Calculated properties

Crystal, Space group, System, Method, Remark, Result, measured
C (110), Fd-3m, H-capped slab of thickness 5.0 Å, PBE+D3(BJ), doubtful: it includes the strain energy of another functional's geometry, excess energy per unit surface area vs. the bulk and free H₂ molecules -0.607 J m⁻², -
scheelite-type HfGeO₄ (001), -, 7.8 Å thin film, LDA, -, ionization energy 7.75 eV, -
B₄SbP₃, P-43m, "neutral P_B, 32-atom cell, chemical potentials of the pure elements", PET-OMat-S (machine-learned potential), -, defect formation enthalpy ΔHf 2.17 eV, -
Cs₂O (11-20), R-3m, 4.3 Å thin film, HSE06@PBE, -, theoretical E_gap 1.96 eV, bulk Cs2O (R-3m): band gap = 2.0 eV
ordered Ta₀.₇₅Nb₀.₂₅C, Cmmm, -, PBEsol, -, DOS within ~0.4 eV of EF 0.317 states/eV per atom, -
Al2PAs, Cm, "(010) surface, 7.9 Å film", PBE, -, theoretical Eg^dir 1.503 eV, -
Ag₂O₃, Fdd2, "neutral V_O (2-fold site), Ag-rich environment, 30 atoms per supercell", SevenNet-l3i5 (machine-learned potential), -, defect formation enthalpy ΔHf 0.03 eV, -
FeNi₃B₄ (010), Amm2, 5.7 Å thin film, SevenNet-l3i5 (machine-learned potential), -, surface energy γ 2.21 J m⁻², -
HfZrTiN₃ (010), Imm2, 6.7 Å thin film, MACE-MPA-0 (machine-learned potential), -, surface energy γ 1.39 J m⁻², -
ordered Sr₀.₅Ca₀.₅TiO₃, I-42m, "neutral Sr_Ca, 40-atom cell, chemical potentials of the pure elements", PBE, -, defect formation enthalpy ΔHf -0.05 eV, -
NaInSeTe, C2/m, -, PET-OMAD-S (machine-learned potential), -, V/N 27.5 Å3/atom, -
TaSnS₄, P2/m, -, PBE+D3(BJ), -, unit-cell edge length a 5.631 angstrom; b 3.510 angstrom; c 6.462 angstrom; density 5.564 g cm⁻³; average nearest-neighbour interatomic distance 2.488 angstrom; lattice angle β of the conventional cell 90.97 °, -
BaSrTiSnO₆, Pmmm, -, rSCAN, doubtful: it includes the strain energy of another functional's geometry, formation energy from the elements -2.97 eV/atom, -
InBi, P4/nmm, "(100) surface, 12.2 Å film", PBE, doubtful, DOS within ~0.2 eV of EF 0.503 states/eV per atom, -
Zn3Cd2S4Se, Cm, -, r²SCAN, -, CBM effective mass 0.16 mₑ, -
Sc₂Ge₂S₅, P-3m1, "2D form, 1L nanosheet", LDA, -, direction-averaged hole mass mh (harmonic mean) 1.391 mₑ, -